DFT results

corundum (aluminium oxide), As incorporated on the Al sublattice, net charge -2 e; r2SCAN (remark: such values missed their lab check, which had only other elements); initial-state Al 2p core-level binding energy shift relative to the pristine crystal for an atom 2.7 Å from the defect center -0.37 eV; Al 2p BE(defective) − BE(pristine), initial state only, 2-atom mean for the lower-valued of 2 kinds of site at 3.0 Å from the defect centre -0.78 eV; initial-state Al 2p core-level binding energy shift relative to the pristine crystal, averaged over 3 atoms at 3.0 Å from the defect center (higher value of 2 inequivalent site types at that distance) -0.60 eV; initial-state Al 2p core-level binding energy shift relative to the pristine crystal for an atom 3.3 Å from the defect center -1.29 eV; initial-state Al 2p core-level binding energy shift relative to the pristine crystal for an atom 4.1 Å from the defect center -0.95 eV
aluminium nitride (AlN), complex of a N vacancy defect and Si incorporated on the Al sublattice, net charge 0 e; r2SCAN (remark: such values missed their lab check, which had only other elements); initial-state Al 2p core-level binding energy shift relative to the pristine crystal for an atom 2.2 Å from the defect center 0.50 eV; initial-state contribution to the Al 2p XPS binding-energy shift from the pristine crystal, averaged over 2 atoms 2.4 Å from the defect centre 0.27 eV; initial-state contribution to the Al 2p XPS binding-energy shift from the pristine crystal, averaged over 3 atoms 3.2 Å from the defect centre 0.17 eV; initial-state Al 2p core-level binding energy shift relative to the pristine crystal for an atom 4.0 Å from the defect center -0.10 eV